Computed values

[DFT (PBE)] MgPa2O6 (P42/mnm): total magnetic moment per atom = 0.00 μB per atom
[r²SCAN+U+rVV10] Ag3Ni2Cl10 (silver nickel chloride) (C2/m, monoclinic): total magnetic moment per atom = 0.00 μB per atom